Calculated properties

* Mg₂Rb₄IClBr₆ (C2/m): HSE mean distance from Cl to its 2 nearest neighbours 2.525 Å, mean distance from I to its 2 nearest neighbours 2.921 Å